DFT results

* MgCdZn5O7 (R3m): MACE-MPA-0 (machine-learned potential) minimum optical phonon frequency ω_min at the Γ point (imaginary modes negative) 35.36 cm-1
* Pd2Ga (C2/m): PBEsol minimum optical phonon frequency ω_min at the Γ point (imaginary modes negative) 57.59 cm-1
* SrAuGa6 (P4/mmm): PBEsol minimum optical phonon frequency ω_min at the Γ point (imaginary modes negative) 30.49 cm-1
* TeAsBr (P21/m): PET-OMat-S+D3(BJ) (machine-learned potential) minimum optical phonon frequency ω_min at the Γ point (imaginary modes negative) 57.30 cm-1
* Sr2Ca3Ir2 (C2/m): PBEsol minimum optical phonon frequency ω_min at the Γ point (imaginary modes negative) 56.00 cm-1
* RuAl3Co2 (P3m1): PET-OMat-S (machine-learned potential) minimum optical phonon frequency ω_min at the Γ point (imaginary modes negative) 76.87 cm-1
* urea phase IV (CH4N2O), at 0.5 GPa: rVV10 minimum optical phonon frequency ω_min at the Γ point (imaginary modes negative) 98.69 cm-1
* rhenium trioxide (P6/mmm), on the lattice of WO3: MACE-MPA-0 (machine-learned potential) minimum optical phonon frequency ω_min at the Γ point (imaginary modes negative) 149.5 cm-1
* Ca2HfBiO6 (C2/m): SevenNet-0 (machine-learned potential) minimum optical phonon frequency ω_min at the Γ point (imaginary modes negative) -61.10 cm-1
* TiFePd2 (I4/mmm): PET-OMat-S (machine-learned potential) minimum optical phonon frequency ω_min at the Γ point (imaginary modes negative) 108.7 cm-1
* NiVO3 (R-3): MACE-MPA-0 (machine-learned potential) minimum optical phonon frequency ω_min at the Γ point (imaginary modes negative) -41.08 cm-1
* Mn2TaNbO8 (P2): SevenNet-0 (machine-learned potential) minimum optical phonon frequency ω_min at the Γ point (imaginary modes negative) 105.1 cm-1
* Zr2TiS6 (P-31m): LDA minimum optical phonon frequency ω_min at the Γ point (imaginary modes negative) 70.03 cm-1
* HfMnC (P-62m): PET-OMat-S (machine-learned potential) minimum optical phonon frequency ω_min at the Γ point (imaginary modes negative) 135.1 cm-1
* Pd3Pt3Si8 (P2/m): PET-OMat-S (machine-learned potential) minimum optical phonon frequency ω_min at the Γ point (imaginary modes negative) 11.12 cm-1
* Nb2FeZn (P4/mmm): PBEsol minimum optical phonon frequency ω_min at the Γ point (imaginary modes negative) 138.1 cm-1
* Ru4Ni2Pd3 (Immm): MACE-MPA-0 (machine-learned potential) minimum optical phonon frequency ω_min at the Γ point (imaginary modes negative) 101.0 cm-1
* FeCo2Ni (P2/m): SevenNet-l3i5 (machine-learned potential) minimum optical phonon frequency ω_min at the Γ point (imaginary modes negative) 86.89 cm-1
* RhPt5Ag4 (P4/mmm): MACE-MPA-0 (machine-learned potential) minimum optical phonon frequency ω_min at the Γ point (imaginary modes negative) 27.92 cm-1
* Sc3Pd2Hg (P4/mmm): PET-OMat-S (machine-learned potential) minimum optical phonon frequency ω_min at the Γ point (imaginary modes negative) 55.62 cm-1
* Ge2SeTe (P4/mmm): PBEsol minimum optical phonon frequency ω_min at the Γ point (imaginary modes negative) -101.0 cm-1
* CaReF6 (R-3m): SevenNet-0 (machine-learned potential) minimum optical phonon frequency ω_min at the Γ point (imaginary modes negative) -70.80 cm-1
* Lu4CTe3 (Cmmm): SevenNet-0 (machine-learned potential) minimum optical phonon frequency ω_min at the Γ point (imaginary modes negative) 31.06 cm-1
* tetragonal CHN (I4mm), at 1 GPa: HSE06+D3 minimum optical phonon frequency ω_min at the Γ point (imaginary modes negative) 233.2 cm-1
* TlLaIn2Cl6 (R3): MACE-MPA-0 (machine-learned potential) minimum optical phonon frequency ω_min at the Γ point (imaginary modes negative) 18.41 cm-1
* Cd4Mg4Se7Te (Pmm2): PET-OMat-S (machine-learned potential) minimum optical phonon frequency ω_min at the Γ point (imaginary modes negative) 35.57 cm-1
* Y3NiAg2 (P4/mmm): MACE-MPA-0 (machine-learned potential) minimum optical phonon frequency ω_min at the Γ point (imaginary modes negative) 53.06 cm-1
* NbIr2 (P6/mmm): PBEsol minimum optical phonon frequency ω_min at the Γ point (imaginary modes negative) 126.5 cm-1
* Ti2WCr3 (P4/mmm): PBEsol minimum optical phonon frequency ω_min at the Γ point (imaginary modes negative) 86.22 cm-1
* cristobalite-type germania (P41212): PET-OMat-S (machine-learned potential) minimum optical phonon frequency ω_min at the Γ point (imaginary modes negative) 57.02 cm-1
* HgAlInS2Te2 (C2): PBEsol minimum optical phonon frequency ω_min at the Γ point (imaginary modes negative) 36.36 cm-1
* CoIrAl (F-43m): PET-OMat-S (machine-learned potential) minimum optical phonon frequency ω_min at the Γ point (imaginary modes negative) 172.1 cm-1